Computed values

Crystal  Symmetry  Case  Theory  Surface energy [J/m²]
Pr2PdSn6 (101)  Cmmm, orthorhombic  -  r2SCAN meta-GGA  0.9
MgBeSe2 (210)  Pna21, orthorhombic  -  r2SCAN meta-GGA  0.5
NbPt5Si (113)  P4/mmm, tetragonal  -  r²SCAN+rVV10  2.0
VSb2I2 (01-13)  P-3m1, trigonal  -  r²SCAN+rVV10  0.5
ReIr3 (30-31)  P63/mmc, hexagonal  -  r2SCAN meta-GGA  3.0
lithium strontium orthosilicate (10-10)  P3121, trigonal  -  r2SCAN meta-GGA  1.0
PbHgCd4O4(BO3)2 (110)  Pnma, orthorhombic  -  r2SCAN meta-GGA  0.7
Cs2TiTe3  Cmcm  (021) surface  r²SCAN+rVV10  0.3
Li6MgTe4 (118)  P-4m2, tetragonal  -  r2SCAN meta-GGA  0.4
PtSi2 (210)  Cmce, orthorhombic  -  r2SCAN meta-GGA  0.8
TiMoB3 (151)  Cmcm, orthorhombic  -  r2SCAN meta-GGA  3.0
RbBa2Sr2Ca2H5S4 (112)  I4/mmm, tetragonal  -  r2SCAN meta-GGA  0.4